DFT results

At the HISS level, FeSi2 in P4/mmm shows a density of states within about 0.4 eV of the Fermi energy of 0.219 states/eV per atom.
According to r²SCAN, orthorhombic FeCo2B in Pnma has a density of states within about 0.4 eV of the Fermi energy of 0.634 states/eV per atom, a degree of spin polarisation around E_F of -56.52 % and a largest on-site spin moment of 2.865 μ_B.
According to r2SCAN+SOC, Nb substituting for Hf (6-fold site) in Hf3Si2 in P4/mbm (4.17% Nb) has a density of states within about 0.4 eV of the Fermi energy of 0.608 states/eV per atom.
According to r²SCAN, Hf2Nb2CoNiGe4 in Cm has a density of states within about 0.4 eV of the Fermi energy of 0.526 states/eV per atom and an alloy formation enthalpy from the C2/m parent compounds HfNbNiGe2 and HfNbCoGe2 of 4.198 meV per atom.
At the r²SCAN level, Ba6Ga5O in R-3c (remark: doubtful: the average over energy may be far from the value at the Fermi level itself, and can even change the other way) shows a density of states within about 0.4 eV of the Fermi energy of 0.454 states/eV per atom.
According to HSE06, Fe substituting for Ti in L12 TiAl3 in Pm-3m (1 in 8) has a density of states within about 0.4 eV of the Fermi energy of 0.410 states/eV per atom, a degree of spin polarisation around E_F of -7.13 %, a cell spin magnetic moment of 4.209 μ_B and a largest on-site spin moment of 3.026 μ_B.
According to r2SCAN+SOC, Pt(Te)^× (site 1 of 2) in triclinic Pt5Se6Te4 in P-1 (30-atom cell) has a density of states within about 0.4 eV of the Fermi energy of 0.253 states/eV per atom.
At the r2SCAN+rVV10 level, Au(Ni) in orthorhombic CaYNi4Si4 in Cmmm (1 in 12) shows a density of states within about 0.4 eV of the Fermi energy of 0.584 states/eV per atom.
According to r²SCAN, Pt(Mo)^× (site 3 of 5) in orthorhombic WMo5Ir4Pt2 in Pmm2 (48-atom cell) has a density of states within about 0.4 eV of the Fermi energy of 0.579 states/eV per atom.
According to r²SCAN, TaWGe2Si2 in P4/mmm has a density of states within about 0.4 eV of the Fermi energy of 0.226 states/eV per atom.
According to PBEsol, Bi(Si) in orthorhombic LuPd2Si in Pnma (1 in 8) has a density of states within about 0.4 eV of the Fermi energy of 0.391 states/eV per atom.
According to PBEsol, Vac(In)^× in tetragonal AuAgIn in I4mm (27-atom cell) has a density of states within about 0.4 eV of the Fermi energy of 0.319 states/eV per atom.
According to HISS, a sheet of Ta4WSe10 has a density of states within about 0.4 eV of the Fermi energy of 0.237 states/eV per atom.
According to HISS, Vac(N)^× (next to 4 Hf and 2 Sc) in rhombohedral Sc3Hf5N8 in R-3m (32-atom cell) has a density of states within about 0.4 eV of the Fermi energy of 0.186 states/eV per atom.
At the r²SCAN level, monoclinic NbAlF5 in C2/m (remark: doubtful: the average over energy may be far from the value at the Fermi level itself, and can even change the other way) shows a density of states within about 0.4 eV of the Fermi energy of 0.726 states/eV per atom.
According to PBEsol, monoclinic NiPd5C2 in C2 has a density of states within about 0.4 eV of the Fermi energy of 0.447 states/eV per atom and an alloy formation enthalpy from the R-3c parent compounds Ni3C and Pd3C of 26.32 meV per atom.
At the GAM level, a neutral Co vacancy in MnCoAl2 in Fm-3m (32-atom cell) shows a density of states within about 0.4 eV of the Fermi energy of 0.731 states/eV per atom, a degree of spin polarisation around E_F of -51.83 %, a cell spin magnetic moment of 34.24 μ_B and a largest on-site spin moment of 3.482 μ_B.
At the r²SCAN level, Cu(Mo) in D019 MoCo3 in P6_3/mmc (25% Cu) shows a density of states within about 0.4 eV of the Fermi energy of 0.843 states/eV per atom, a degree of spin polarisation around E_F of -29.61 %, a cell spin magnetic moment of 10.89 μ_B and a largest on-site spin moment of 1.524 μ_B.
According to r²SCAN, rhombohedral Nb2Mo3 in R-3m has a density of states within about 0.4 eV of the Fermi energy of 0.544 states/eV per atom.
At the MS-PBEl level, NiAu7 in Fm-3m (remark: doubtful) shows a density of states within about 0.4 eV of the Fermi energy of 0.530 states/eV per atom.
According to r2SCAN+rVV10, Ga(Al) in cubic Co2FeAl in Fm-3m (1 in 8) has a density of states within about 0.4 eV of the Fermi energy of 0.380 states/eV per atom, a degree of spin polarisation around E_F of -3.47 %, a cell spin magnetic moment of 40.36 μ_B and a largest on-site spin moment of 2.946 μ_B.
According to HSE06, Vac(C)^× (next to 2 Nb, 2 Ta and 2 Ti) in tetragonal TiNb2TaC4 in P4/mmm (32-atom cell) has a density of states within about 0.4 eV of the Fermi energy of 0.270 states/eV per atom.
At the r2SCAN+rVV10 level, tetragonal Ti2NiPtAl10 in I4/mmm shows a density of states within about 0.4 eV of the Fermi energy of 0.445 states/eV per atom and an alloy formation enthalpy from the P4/mmm parent compounds TiNiAl5 and TiPtAl5 of 1.716 meV per atom.
According to r2SCAN+rVV10, Pb(Al) in tetragonal Ti3ZnAl2 in P4/mmm (1 in 18) has a density of states within about 0.4 eV of the Fermi energy of 0.825 states/eV per atom.